DFT results

HgPb3Se2Te2 in R3m by GFN1-xTB (tight binding) => atomic volume 27.2 A^3/atom